Al2NP(11-20) surface (space group P3m1, #156), 5.2 Å film by LDA -> γ_surf 0.91 J/m2